Computed values

Q: What does r2SCAN meta-GGA give for LiReN2 (P63/mmc) (temperature: 300)?
A: The four-phonon contribution to the total scattering rate of heat-carrying phonons at 300 K (BTE, r2SCAN) is 8 % and the MFP below which phonons contribute 50% of κ_lat at 300 K (r²SCAN, BTE) is 87.4 nm.

Task: estimate the r2SCAN meta-GGA result for BiSbO3 (Pna21) (temperature: 300).
Answer: four-phonon contribution to the total scattering rate of heat-carrying phonons at 300 K (BTE, r2SCAN) 13 % and MFP below which phonons contribute 50% of κ_lat at 300 K (r²SCAN, BTE) 12.7 nm

Task: estimate the r2SCAN meta-GGA result for Cs3AgSi4 (Pmmn) (temperature: 300).
Answer: four-phonon contribution to the total scattering rate of heat-carrying phonons at 300 K (BTE, r2SCAN) 17 % and MFP below which phonons contribute 50% of κ_lat at 300 K (r²SCAN, BTE) 6.2 nm

Task: estimate the r2SCAN meta-GGA result for Cu2BeSiSe4 (I-4) (temperature: 300).
Answer: four-phonon contribution to the total scattering rate of heat-carrying phonons at 300 K (BTE, r2SCAN) 12 % and MFP below which phonons contribute 50% of κ_lat at 300 K (r²SCAN, BTE) 148.6 nm

Q: What does r2SCAN+rVV10 give for ordered K1.5Na1.5As (P21/m) (temperature: 300)?
A: The four-phonon contribution to the total scattering rate of heat-carrying phonons at 300 K (BTE, r2SCAN) is 14 % and the MFP below which phonons contribute 50% of κ_lat at 300 K (r²SCAN, BTE) is 9.2 nm.

Task: estimate the r2SCAN+rVV10 result for Tl3LaCu2S4 (thallium lanthanum copper sulfide) (C2/m) (temperature: 300).
Answer: four-phonon contribution to the total scattering rate of heat-carrying phonons at 300 K (BTE, r2SCAN) 24 % and MFP below which phonons contribute 50% of κ_lat at 300 K (r²SCAN, BTE) 2.5 nm

Task: estimate the r2SCAN meta-GGA result for BaSr2Br5Cl (Pm) (temperature: 300).
Answer: four-phonon contribution to the total scattering rate of heat-carrying phonons at 300 K (BTE, r2SCAN) 17 % and MFP below which phonons contribute 50% of κ_lat at 300 K (r²SCAN, BTE) 5.4 nm

Q: What does r2SCAN meta-GGA give for indium fluoride (R-3c) (temperature: 300)?
A: The four-phonon contribution to the total scattering rate of heat-carrying phonons at 300 K (BTE, r2SCAN) is 16 % and the MFP below which phonons contribute 50% of κ_lat at 300 K (r²SCAN, BTE) is 14.4 nm.

Q: What does r2SCAN meta-GGA give for RaSn2P2 (radium tin phosphide) (P42mc) (temperature: 300)?
A: The four-phonon contribution to the total scattering rate of heat-carrying phonons at 300 K (BTE, r2SCAN) is 20 % and the MFP below which phonons contribute 50% of κ_lat at 300 K (r²SCAN, BTE) is 7.6 nm.

Task: estimate the r2SCAN meta-GGA result for LaAuO3 (Pnma) (temperature: 300).
Answer: four-phonon contribution to the total scattering rate of heat-carrying phonons at 300 K (BTE, r2SCAN) 8 % and MFP below which phonons contribute 50% of κ_lat at 300 K (r²SCAN, BTE) 12.0 nm

Q: What does r2SCAN meta-GGA give for indium(III) selenide (Imm2) (temperature: 300)?
A: The four-phonon contribution to the total scattering rate of heat-carrying phonons at 300 K (BTE, r2SCAN) is 30 % and the MFP below which phonons contribute 50% of κ_lat at 300 K (r²SCAN, BTE) is 16.9 nm.

Q: What does r2SCAN meta-GGA give for iridarsenite (IrAs2) (P21/c) (temperature: 300)?
A: The four-phonon contribution to the total scattering rate of heat-carrying phonons at 300 K (BTE, r2SCAN) is 2 % and the MFP below which phonons contribute 50% of κ_lat at 300 K (r²SCAN, BTE) is 132.1 nm.

Q: What does r2SCAN meta-GGA give for OsSbS (P21/c)?
A: The four-phonon contribution to the total scattering rate of heat-carrying phonons at 300 K (BTE, r2SCAN) is 3 %.

Q: What does r2SCAN+D4 give for PtHfSe2S2 (R-3m) (temperature: 300)?
A: The four-phonon contribution to the total scattering rate of heat-carrying phonons at 300 K (BTE, r2SCAN) is 10 % and the MFP below which phonons contribute 50% of κ_lat at 300 K (r²SCAN, BTE) is 114.8 nm.

Task: estimate the r2SCAN meta-GGA result for RhPS (Pca21) (temperature: 300).
Answer: four-phonon contribution to the total scattering rate of heat-carrying phonons at 300 K (BTE, r2SCAN) 2 % and MFP below which phonons contribute 50% of κ_lat at 300 K (r²SCAN, BTE) 188.6 nm

Task: estimate the r2SCAN+rVV10 result for TlBaI3 (Pnma) (temperature: 300).
Answer: four-phonon contribution to the total scattering rate of heat-carrying phonons at 300 K (BTE, r2SCAN) 17 % and MFP below which phonons contribute 50% of κ_lat at 300 K (r²SCAN, BTE) 4.8 nm